First-principles data

GGA-PBEsol run on Cd4AtCl7 [P1, triclinic] (remark: doubtful: the cell and its end members may not have kept one structure) finished: energy of mixing from CdAt2 and CdCl2 in the I-42d structure = 2.89 meV/atom
MVS run on chalcopyrite CuGaTe2, point defect Ag_Cu, 25% Ag substitution finished: calculated widest gap near the Fermi level = 1.527 eV, calculated gap between filled and empty levels = 1.527 eV [observed: undoped CuGaTe2 (chalcopyrite, I-42d): band gap 1.24 eV (direct)]
HSE run on Ag4Cu [I4/m, tetragonal], (101) surface plane, film 10.0 angstroms in thickness finished: calculated band gap = 0.00 eV
r²SCAN run on In2Ga2S3Se3 [C2, monoclinic] finished: lattice constant a = 11.37 Å, lattice constant b = 6.566 Å, lattice constant c = 7.034 Å
r²SCAN+SOC run on Sc6Ir5Pt [Cmmm, orthorhombic], (010) surface plane, film 13.3 angstroms in thickness finished: work function = 4.03 eV
PET-MAD-S 1.6 (machine-learned potential) run on CdPb2Sn3Te5S [P1, triclinic] finished: volume = 32.1 Å³ per atom
GGA-PBEsol run on Ag3AsS4 [I-42m], Se substituting for S, 1 in 32 finished: substitution energy = 0.16 eV
SCAN+rVV10 run on SnPtO4 [P2/m, monoclinic], vanadium substituting for tin, sublattice concentration 1/4 finished: net spin moment of the cell = 1 μB, largest spin moment on one atom = 1.036 μB